DFT results

DFT-r2SCAN gives an O self-interstitial paired with substitutional Al on the Ga site in monoclinic Ga<sub>2</sub>O<sub>3</sub> (charge 0, on the Ga site with 6 O at 1.94 to 2.07 Å and the O site with 3 Ga at 1.84 to 1.94 Å) (remark: such values missed their lab check, which had only other elements) an initial-state Ga 2p binding-energy shift from the perfect crystal (one atom 2.3 Å from the defect's centre) of 0.02 eV, an initial-state Ga 2p binding-energy shift from the perfect crystal (one atom 2.7 Å from the defect's centre) of 0.22 eV, an initial-state Ga 2p binding-energy shift from the perfect crystal (one atom 3.4 Å from the defect's centre) of -0.03 eV and an initial-state Ga 2p binding-energy shift from the perfect crystal (one atom 4.2 Å from the defect's centre) of -0.02 eV. DFT-r2SCAN gives substitutional F on the N site paired with substitutional Al on the Ga site in GaN (charge +2) (remark: such values missed their lab check, which had only other elements) an initial-state Ga 2p binding-energy shift from the perfect crystal (mean over 2 atoms 2.8 Å from the defect's centre) of 1.61 eV, an initial-state Ga 2p binding-energy shift from the perfect crystal (one atom 2.9 Å from the defect's centre) of 1.57 eV, an initial-state Ga 2p binding-energy shift from the perfect crystal (one atom 3.0 Å from the defect's centre) of 0.80 eV, an initial-state Ga 2p binding-energy shift from the perfect crystal (mean over 2 atoms 3.3 Å from the defect's centre) of 0.67 eV, an initial-state Ga 2p binding-energy shift from the perfect crystal (mean over 2 atoms 3.7 Å from the defect's centre) of 0.60 eV and an initial-state Ga 2p binding-energy shift from the perfect crystal (mean over 2 atoms 3.9 Å from the defect's centre) of 0.60 eV.